First-principles data

crystal	symmetry	functional	result
Ca3EuSb2O	I4mm	r²SCAN+rVV10	sizes of spin moments (with spin-orbit coupling, Eu) 6.79 μB; net spin moment (with spin-orbit coupling) 6.97 μB per formula unit
Ba3P3O10Br	P212121	r²SCAN shifted to the HSE06 gap	refractive index at long wavelengths 1.68; electronic permittivity 2.83; refractive index at 589 nm 1.70; birefringence at long wavelengths 0.021; birefringence at 589 nm 0.022; Abbe number 60